DFT results

r2SCAN run on amorphous form of InGaZnO4, O atom (bonded to 2 In and 1 Ga; 3.35 Å from the defect) at an O vacancy holding one H (charge -1; as H on metal; the missing O was bonded to 2 In, 1 Ga and 1 Zn; nearest metals In at 2.1 Å, Ga at 2.1 Å, Zn at 2.2 Å, In at 2.3 Å and Zn at 3.3 Å) (remark: such values missed their lab check; a learned potential made the glass; it may ionize in a larger cell; metals trap two of the electrons, and in HSE06 such forms are almost never as stable as charge +1) finished: ¹⁷O C_Q = 3.83 MHz, η (EFG) = 0.79